First-principles data

the gas-phase ion-pair formation e⁻ + HCOOMe → CH3OCO⁺ + H⁻ + e⁻ (parent molecule: methyl formate) was studied in PBE0-D3(BJ)//ωB97X-D3(BJ) (remark: not checked against measurements), where its thermochemical threshold energy at 0 K equals 10.95 eV.

Pd on Si's site next to interstitial H in diamond cubic Si (Fd-3m) (net spin 0 μB at charge +1 and 1 μB at charge 0) was studied in r2SCAN meta-GGA (remark: this method missed its lab check), where its transition level above valence band (+1/0) equals 0.27 eV and its transition level below conduction band (+1/0) equals 0.51 eV.

Within ωB97M-V//ωB97X-D3(BJ), gaseous Hf(NMe2)3(NEtMe) (name: tris(dimethylamido)(ethylmethylamido)hafnium) is found to have a change in the cation's energy on relaxing from the neutral's geometry of -0.67 eV.

the reaction RuO(EtCp)* → RuO* + (EtCp)* on Ru(10-15) was studied in harmonic transition-state theory on RPBE//rev-vdW-DF2 (remark: the barrier may be too low, as DFT didn't follow the whole path), where its log10 of the forward rate constant in s⁻¹ (200 °C) equals 10.4, its log10 of the forward rate constant in s⁻¹ (300 °C) equals 10.9, its log10 of the forward rate constant in s⁻¹ (400 °C) equals 11.2 and its log10 of the backward rate constant in s⁻¹ (300 °C, per site at unit coverages) equals 5.9.